Si, Bi$_\text{Si}$-Si$_\text{i}$ associate, net spin moment: 1 μB for charge +2, 0 μB for charge +1, metastable defect configuration for charge +2 by hybrid DFT (HSE06) (remark: one charge is never the lowest (negative U); the pair isn't bound at some charges) -> mass-weighted displacement ΔQ between the charge states (+2/+1) 4.73 amu^½ Å, largest displacement of an atom between the charge states (+2/+1) 0.74 Å
monoclinic ZrO$_{2}$ (P2$_{1}$/c, monoclinic), Pd$_\text{Zr}$, M$_{tot}$ = 1 μ_B at q = -3, M$_{tot}$ = 0 μ_B at q = -4 by DD-r²SCAN (remark: it has rearranged away from the named sites) -> mass-weighted displacement ΔQ between the charge states (-3/-4) 12.75 amu^½ Å, largest displacement of an atom between the charge states (-3/-4) 1.11 Å
baddeleyite-type HfO$_{2}$, Ti$_\text{Hf}$-H$_\text{i}$ associate, net spin moment: 0 μB for charge -1, 1 μB for charge -2, metastable defect configuration for charge -2 by DD-r²SCAN (remark: one charge is never the lowest (negative U); the pair isn't bound at some charges) -> mass-weighted displacement ΔQ between the charge states (-1/-2) 2.71 amu^½ Å, largest displacement of an atom between the charge states (-1/-2) 0.57 Å
4H-SiC, Ru$_\text{i}$, net spin moment: 1 μB for charge +1, 0 μB for charge 0, metastable defect configuration for charge +1 by DFT (r2SCAN) (remark: one charge is never the lowest (negative U)) -> mass-weighted displacement ΔQ between the charge states (+1/0) 1.11 amu^½ Å, largest displacement of an atom between the charge states (+1/0) 0.08 Å
theta-Al$_{2}$O$_{3}$ (C2/m, monoclinic), V$_\text{Al}$, 4-fold O-coordinated Al site, mean distance 1.77 Å, total magnetic moment 3 μB for q = 0 and 2 μB for q = -1 by hybrid DFT (HSE06) (remark: the spin is unsure) -> mass-weighted displacement ΔQ between the charge states (0/-1) 1.71 amu^½ Å, largest displacement of an atom between the charge states (0/-1) 0.18 Å
diamond (C), Mg$_\text{C}$-V$_\text{C}$ associate, M$_{tot}$ = 1 μ_B at q = +1, M$_{tot}$ = 0 μ_B at q = 0 by DD-r²SCAN (remark: the spin is unsure; may be a broken-symmetry spin state) -> mass-weighted displacement ΔQ between the charge states (+1/0) 0.36 amu^½ Å, largest displacement of an atom between the charge states (+1/0) 0.04 Å
cubic Y$_{2}$O$_{3}$ (Ia-3, cubic), Bi$_\text{Y}$, 6-fold O-coordinated Y site, mean distance 2.28 Å, total magnetic moment 1 μB for q = +1 and 0 μB for q = 0 by HISS (remark: one charge is never the lowest (negative U)) -> mass-weighted displacement ΔQ between the charge states (+1/0) 1.57 amu^½ Å, largest displacement of an atom between the charge states (+1/0) 0.13 Å
AlN, Ti$_\text{Al}$, M$_{tot}$ = 0 μ_B at q = +1, M$_{tot}$ = 1 μ_B at q = 0 by DD-r²SCAN -> mass-weighted displacement ΔQ between the charge states (+1/0) 1.04 amu^½ Å, largest displacement of an atom between the charge states (+1/0) 0.10 Å
β-Si$_{3}$N$_{4}$, C$_\text{Si}$, M$_{tot}$ = 1 μ_B at q = -3, M$_{tot}$ = 0 μ_B at q = -4 by HISS (remark: one charge is never the lowest (negative U); it has rearranged away from the named sites; the same atoms are lower as another defect; an unsure charge correction) -> mass-weighted displacement ΔQ between the charge states (-3/-4) 4.96 amu^½ Å, largest displacement of an atom between the charge states (-3/-4) 0.57 Å
alpha-quartz SiO$_{2}$, Hf$_\text{Si}$-Na$_\text{i}$ associate, M$_{tot}$ = 1 μ_B at q = 0, M$_{tot}$ = 0 μ_B at q = -1 by HISS (remark: one charge is never the lowest (negative U)) -> mass-weighted displacement ΔQ between the charge states (0/-1) 16.31 amu^½ Å, largest displacement of an atom between the charge states (0/-1) 1.49 Å
HfZrO4 (Pc), Sb on Hf's site, net spin 1 μB at charge -4 and 0 μB at charge -5 by DFT (r2SCAN) (remark: one charge is never the lowest (negative U); the same atoms are lower as another defect; an unsure charge correction) -> mass-weighted displacement ΔQ between the charge states (-4/-5) 5.08 amu^½ Å, largest displacement of an atom between the charge states (-4/-5) 0.50 Å
monoclinic ZnGaInO$_{4}$ (P2/m, monoclinic), Mg$_\text{Zn}$-N$_\text{O}$ associate, ordered cation arrangement, at the O site with 2 Ga and 2 Zn nearest neighbours, mean distance 2.03 Å, net magnetization 1 μB in charge state +2 and 0 μB in charge state +1, metastable structure in charge state +2 by DFT (r2SCAN) (remark: one charge is never the lowest (negative U); the pair isn't bound at some charges) -> mass-weighted displacement ΔQ between the charge states (+2/+1) 2.68 amu^½ Å, largest displacement of an atom between the charge states (+2/+1) 0.19 Å
rutile TiO$_{2}$ (P4$_{2}$/mnm, tetragonal), V$_\text{Ti}$, net spin moment: 1 μB for charge -1, 0 μB for charge -2, metastable defect configuration for charge -2 by hybrid DFT (HSE06) (remark: one charge is never the lowest (negative U); depends on the cell's size) -> mass-weighted displacement ΔQ between the charge states (-1/-2) 3.43 amu^½ Å, largest displacement of an atom between the charge states (-1/-2) 0.22 Å